When a stack of 5 WS2 monolayers arranged as AbA CaC AcA CaC AbA (stacking written from the bottom layer up, anion sites capitalized) is calculated with DFT-LDA (remark: not checked against measurements), the ⟨φ⟩_2 − ⟨φ⟩_1 (layer averages of the electrostatic potential at the atoms, numbered from the lowest layer) is 89.5 mV, the ⟨φ⟩_3 − ⟨φ⟩_2 (layer averages of the electrostatic potential at the atoms, numbered from the lowest layer) is -0.1 mV, the ⟨φ⟩_4 − ⟨φ⟩_3 (layer averages of the electrostatic potential at the atoms, numbered from the lowest layer) is 0.1 mV and the ⟨φ⟩_5 − ⟨φ⟩_4 (layer averages of the electrostatic potential at the atoms, numbered from the lowest layer) is -89.5 mV.